Calculated properties

## GaInSb₂ (R3m)
PBEsol results
volume per atom: 31.6 Å^3/atom

## AuAsTe₄ (C2/m), uniaxial [100] strain of +1.5%
vdW-DF3-opt1 results
volume per atom: 26.8 Å^3/atom

## BeZnSi2As4 (I-4)
PBEsol results
elastic Debye temperature θD: 410.2 K

## Li₂CaBaP₂ (P3̄m1)
PBEsol results
E_f: -1.00 eV atom⁻¹

## PdRuTi₄ (P4/mmm), under biaxial strain of -2% in the (001) plane
HSE06 results
E_strain: 10.91 meV per atom
average in-plane normal stress (+ tensile, − compressive): -5.472 GPa

## Cu₃Ir₄ (R3), at 20 GPa
PBEsol results
lowest q = 0 optical phonon frequency ν_opt (minus sign if imaginary): 114.5 cm-1

## Pd₄PtNb (P2/m)
HSE06 results
computed bandgap: 0.00 eV

## Ni₆Lu₂YCa₃ (Cmmm), constrained to the Ca₃YLu₂Rh₆ lattice
HSE12 results
computed bandgap: 0.00 eV

## Ga₂Y₂Se (R3̄m)
r2SCAN results
volume per atom: 22.3 Å^3/atom

## AgPd₅Se (P4/mmm)
PET-OMat-S (machine-learned potential) results
lowest q = 0 optical phonon frequency ν_opt (minus sign if imaginary): 78.08 cm-1

## CaH₄S₂Br₂ (C2/m)
AM05 results
E_f: -0.75 eV atom⁻¹

## Zn₂CaP₂ (P3̄m1), under biaxial strain of +3% in the (0001) plane, other dimensions fixed
PBEsol results
E_strain: 18.63 meV per atom
average in-plane normal stress (+ tensile, − compressive): 5.173 GPa

## YSc2InN4 (P4mm), +2.25% biaxial strain in the (001) plane, other dimensions held
MS0 results
computed bandgap: 0.98 eV

## Ba₃SSe₂ (C2/c)
WC results
remark: doubtful: it includes the strain energy of another functional's geometry
E_f: -2.25 eV atom⁻¹

## YLu3Al4 (Im-3m)
r2SCAN results
volume per atom: 21.8 Å^3/atom

## AgBa₂ (P3̄m1)
PBEsol results
DOS within ~0.2 eV of EF: 0.972 states/eV per atom
Fermi velocity averaged over the Fermi surface: 3.782 10⁵ m/s
GH: 4.97 GPa
VRH Young's modulus: 13.00 GPa
single-crystal elastic constant C11: 21.13 GPa
single-crystal elastic constant C12: 7.51 GPa

## NiCoZr₂ (P2₁/m)
PET-OMAD-S (machine-learned potential) results
volume per atom: 15.9 Å^3/atom

## layered hexagonal MoMgN₂, uniaxial [0001] strain of +2%
r2SCAN results
remark: without LO-TO splitting
ω_max(Γ): 777 cm-1

## Na3TaSe2S2 (Fmm2)
r2SCAN results
⟨ε∞⟩: 3.447
directionally averaged long-wavelength refractive index: 1.857

## zincblende InSb, +3.6% [110] uniaxial strain, lateral dimensions fixed
LDA results
E_strain: 9.948 meV per atom
uniaxial stress (tension positive): 2.649 GPa

## ZnAlV₆ (Pm3̄)
MACE-MPA-0 (machine-learned potential) results
E_f: -0.07 eV atom⁻¹

## KCsBr₂ (R3̄m)
PBEsol results
total (electronic + ionic) dielectric constant: 5.7

## SnMgAsP (I2₁2₁2₁)
WC results
computed minimum direct band gap: 0.820 eV

## WZn₂MgP₄ (I4̄2m)
PBEsol results
GH: 19.14 GPa
VRH Young's modulus: 52.82 GPa
single-crystal elastic constant C11: 97.96 GPa
single-crystal elastic constant C12: 61.46 GPa
single-crystal elastic constant C13: 62.10 GPa
single-crystal elastic constant C33: 94.19 GPa

## CSi₃Ge₄ (R3m)
PBEsol results
DOS within ~0.2 eV of EF: 0.066 states/eV per atom

## Sn₂WZrS₈ (C2/m)
r²SCAN+D3(BJ)-ATM results
volume per atom: 23.0 Å^3/atom

## Zn3MoO6 (R3)
r2SCAN results
total (electronic + ionic) dielectric constant: 27.1

## PtVTe₄ (P3̄m1)
r²SCAN+rVV10 results
remark: without LO-TO splitting
ω_max(Γ): 226 cm-1

## TiLa₂Te (R3̄m)
PBEsol+SOC results
remark: not the ground state
net magnetization: 0.49 μ_B/atom

## Zn₄ScCa (Pmmm)
HSE06 results
E_f: -0.27 eV atom⁻¹

## Sr3Ag2Mg2P4 (P-3m1), +1% biaxial strain in the (10-10) plane
r2SCAN results
volume per atom: 23.7 Å^3/atom

## SnTaNbSe₆ (P3m1)
r²SCAN+rVV10 results
ρ: 6.799 g/cm³
mean distance to the closest neighbouring atom: 2.632 Å
unit-cell parameter a: 3.612 Å
lattice parameter c: 18.73 Å
avg. NN distance at the Nb site (6 neighbors): 2.624 Å